Task: estimate the DFT-PBE result for Au3 Cl6 Li2 (space group #12) (under an applied pressure of 4.5 GPa).
Answer: unit cell dimension b 6.592 Å, density 6.130 g/cm^3 and volume change -18.94 %

Task: estimate the DFT-PBE result for Ge1 Hf1 O6 Sn1 Zr1 (space group #160).
Answer: hole effective mass m_h* harmonically averaged over directions 1.203 m_e

Task: estimate the rev-vdW-DF2 result for C2 Hf1 Ta1 (space group #123).
Answer: volume 11.6 Å³ per atom

Q: What does PBE+D3(BJ) give for Cl2 Cu1 F2 Sc1 (space group #99)?
A: The cell parameter a is 3.536 Å, the length of lattice vector c is 7.956 Å, the density is 3.630 g/cm^3 and the ⟨d_NN⟩ is 2.247 Å.

Q: What does rigid-ion Morse (force field) give for karrooite (MgTi2O5) (space group Cmcm) (-1% biaxial strain in the (100) plane)?
A: The energy relative to the unstrained structure is 1.581 meV/atom and the mean biaxial stress (tension positive) is -2.186 GPa.

Task: estimate the DFT-PBEsol result for Co1 Ge1 Ni3 Si3 (space group #6) (+2% (001) biaxial strain, out-of-plane dimension fixed) (remark: doubtful: the average over energy may be far from the value at the Fermi level itself, and can even change the other way).
Answer: N(E) within ~0.2 eV of E_F 0.298 states/eV per atom

Q: What does MACE-MPA-0 (machine-learned potential) give for Mn1 Pd1 (space group #194) (remark: not the ground state)?
A: The ΔE_f is -0.06 eV/atom.

Q: What does PBE+D4 give for hcp Au (space group P63/mmc)?
A: The softest optical mode frequency at q = 0 (negative if unstable) is 44.19 cm-1.

Q: What does PBE+U give for Cu3 F10 Rb2 V1 (space group #12)?
A: The cell parameter a is 10.76 Å, the unit cell dimension b is 7.522 Å, the length of lattice vector c is 7.261 Å and the cell angle beta (conventional cell) is 121.6 deg.

Q: What does DFT (LDA) give for Ge1 O8 Si2 Sn1 (space group #5) ((100) plane strained biaxially by -1.2%)?
A: The volume is 12.6 Å³ per atom.

Task: estimate the DFT (r2SCAN) result for Ag1 Au4 In2 Sn1 (space group #25) (ε_[100] = -0.75%, uniaxial).
Answer: maximum first-shell Ag–neighbour separation r_max 3.036 Å and average lateral strain 0.243 %

Q: What does DFT-PBE give for N1 Nb2 Si1 (space group #123)?
A: The N(E) within ~0.2 eV of E_F is 0.618 states/eV per atom and the Fermi-surface average of v_F is 5.432 10⁵ m/s.

Task: estimate the DFT-PBEsol result for In2CO (space group P3m1).
Answer: ΔE_f -0.09 eV/atom

Task: estimate the DFT-PBE result for Y3Ni4Sn2Ge2 (space group Immm).
Answer: cell parameter a 4.175 Å, unit cell dimension b 6.957 Å and length of lattice vector c 13.95 Å

Q: What does DFT (LDA) give for TiWO5 (space group Pmc21) (remark: doubtful)?
A: The hole effective mass m_h* harmonically averaged over directions is 3.501 m_e.

Q: What does rev-vdW-DF2 give for Cu1 O4 Sn3 (space group #99) ((001) plane strained biaxially by +0.5%)?
A: The out-of-plane strain ε_⊥ for the (001) orientation is -0.592 %.